Calculated properties

We ran r2SCAN on HfGeO4 (space group I41/a) (+4.5% shear strain between [100] and [001]) (remark: doubtful) and found that its orientationally averaged effective hole mass (harmonic average) is 1.360 mₑ.